First-principles data

Pb3ZrNb2O9 (P4/mmm), +2% biaxial strain in the (001) plane, other dimensions held / r2SCAN (remark: doubtful) / strain energy Es: 13.65 meV per atom
Bi6 Se1 Te5 (P3m1), -3% biaxial strain in the (0001) plane, other dimensions held / GFN1-xTB (tight binding) / strain energy Es: 28.89 meV per atom / half-trace of the in-plane stress tensor (compression negative): -5.512 GPa
Sr2HfTiO6 (P4/mmm), -1.5% uniaxial strain along [100] / PBEsol / strain energy Es: 2.503 meV per atom / uniaxial stress σ (positive in tension): -4.019 GPa
Al1 Cu1 Ni1 (Cm), +2.4% uniaxial strain along [001], other dimensions held / EAM (force field) (remark: doubtful: it relaxed to a cell whose proportions differ from the given one's by over 8%) / strain energy Es: 2.527 meV per atom / uniaxial stress σ (positive in tension): 2.562 GPa